DFT results

According to r²SCAN with HSE06 band edges, InP (110) with a ScSi overlayer (remark: this method failed a lab check: a barrier's change between two contacts on one III–V crystal; this method failed a lab check: a barrier's change between two nitrides or other such compounds on Si or Ge) has an E_c − E_F at the interface of 0.292 eV and an E_F − E_v at the interface of 1.04 eV. At the r²SCAN+rVV10 with HSE06 band edges level, a fcc Cu (111) contact to rhombohedral ScAlCO (10-11) (remark: this method failed a lab check: a barrier's change between two metals on one substrate) shows an E_c − E_F at the interface of 0.840 eV and an E_F − E_v at the interface of 0.328 eV. At the r2SCAN level, the (0001) surface of TaNiB (No. 164) shows a γ_surf of 1.49 J m⁻². According to r²SCAN+rVV10, Fm-3m LiH(100) on I4mm Pb2ZrTiO6(110) [perovskite (100)] has a work of separation per unit area of 1.35 J m⁻², a shortest interfacial contact distance of 2.01 angstrom and a dipole-induced potential shift at the interface of 0.304 eV.